Simulation summary

When a fluorine–fluorine defect pair (F_O–F_O) in rutile TiO2 (charge 0, spin 1, about C2 symmetry, nucleus: F with 3 Ti at 2.12 to 2.14 Å, part of the defect, 4.06 Å from the atom with the most spin, mean of 2 alike) is calculated with hybrid DFT (HSE06) (remark: in a test radical the isotropic part was over 25% off the all-electron value), the smallest-magnitude ¹⁹F HFC tensor principal component is -0.48 MHz, the principal fluorine-19 hyperfine coupling of intermediate magnitude is -0.52 MHz, the principal fluorine-19 hyperfine coupling of greatest magnitude is 0.97 MHz and the core-polarization contribution to the isotropic ¹⁹F hyperfine constant is 0.03 MHz.

When a fluorine–niobium defect pair (F_O–Nb_Zr) in monoclinic ZrO2 (charge 0, spin 1, on the O site with 3 Zr at a mean 2.09 Å, about C1 symmetry, nucleus: F with 2 Zr at 2.15 to 2.26 Å and 1 Nb at 2.22 Å, part of the defect, 2.22 Å from the atom with the most spin) is calculated with hybrid DFT (HSE06) (remark: in a test radical the isotropic part was over 25% off the all-electron value), the smallest-magnitude ¹⁹F HFC tensor principal component is -5.34 MHz, the principal fluorine-19 hyperfine coupling of intermediate magnitude is -18.0 MHz, the principal fluorine-19 hyperfine coupling of greatest magnitude is 19.2 MHz and the core-polarization contribution to the isotropic ¹⁹F hyperfine constant is -6.98 MHz.

We ran hybrid DFT (HSE06) on a fluorine–nitrogen defect pair (F_O–N_O) in cubic Y2O3 (charge +1, spin 1/2, about C1 symmetry, nucleus: F with 4 Y at 2.33 to 2.53 Å, part of the defect, 2.96 Å from the atom with the most spin) (remark: in a test radical the isotropic part was over 25% off the all-electron value) and found that its smallest-magnitude ¹⁹F HFC tensor principal component is 3.80 MHz, its principal fluorine-19 hyperfine coupling of intermediate magnitude is -4.79 MHz, its principal fluorine-19 hyperfine coupling of greatest magnitude is -5.89 MHz and its core-polarization contribution to the isotropic ¹⁹F hyperfine constant is -0.84 MHz.

We ran hybrid DFT (HSE06) on a fluorine–fluorine defect pair (F_O–F_O) in corundum (Al2O3) (charge +1, spin 1/2, about C2 symmetry, nucleus: F with 2 Al at 1.80 to 1.86 Å, part of the defect, 2.38 Å from the atom with the most spin, mean of 2 alike) (remark: this charge is never the stable one; in a test radical the isotropic part was over 25% off the all-electron value) and found that its smallest-magnitude ¹⁹F HFC tensor principal component is 1309 MHz, its principal fluorine-19 hyperfine coupling of intermediate magnitude is 1315 MHz, its principal fluorine-19 hyperfine coupling of greatest magnitude is 1624 MHz and its core-polarization contribution to the isotropic ¹⁹F hyperfine constant is -42.5 MHz.

When a calcium–fluorine defect pair (Ca_Ga–F_O) in beta-Ga2O3 (charge +1, spin 1/2, on the O site with 3 Ga at a mean 1.91 Å and the Ga site with 6 O at a mean 2.00 Å, about C1 symmetry, nucleus: F with 2 Ga at 1.90 to 2.18 Å and 1 Ca at 2.24 Å, part of the defect, 3.58 Å from the atom with the most spin) is calculated with hybrid DFT (HSE06) (remark: in a test radical the isotropic part was over 25% off the all-electron value), the smallest-magnitude ¹⁹F HFC tensor principal component is -1.62 MHz, the principal fluorine-19 hyperfine coupling of intermediate magnitude is -1.77 MHz, the principal fluorine-19 hyperfine coupling of greatest magnitude is 2.09 MHz and the core-polarization contribution to the isotropic ¹⁹F hyperfine constant is 0.09 MHz.

When a fluorine–lutetium defect pair (F_O–Lu_Hf) in m-HfO2 (charge +1, spin 1/2, on the O site with 3 Hf at a mean 2.08 Å, about C1 symmetry, nucleus: F with 2 Hf at 2.11 to 2.27 Å and 1 Lu at 2.22 Å, part of the defect, 2.8 Å from the atom with the most spin) is calculated with hybrid DFT (HSE06) (remark: in a test radical the isotropic part was over 25% off the all-electron value), the smallest-magnitude ¹⁹F HFC tensor principal component is -4.22 MHz, the principal fluorine-19 hyperfine coupling of intermediate magnitude is -4.56 MHz, the principal fluorine-19 hyperfine coupling of greatest magnitude is 9.40 MHz and the core-polarization contribution to the isotropic ¹⁹F hyperfine constant is -1.65 MHz.